DFT results

crystal & symmetry & system & functional & remark & result \\
\hline
orthorhombic SnV₄Ge₅ & Imm2 & on the lattice of SnSi4Ge5 & DFT (PBEsol) & doubtful & mean distance to the closest neighbouring atom 2.556 Å; mean distance between the vanadium site and the 4 closest atoms 2.612 Å \\
delta-MgB₂H₈ & - & +1% biaxial strain in the (100) plane, other dimensions held & r2SCAN meta-GGA & - & mean distance to the closest neighbouring atom 1.290 Å; minimum first-shell distance around B 1.206 Å; longest B bond length in the first coordination shell 1.222 Å \\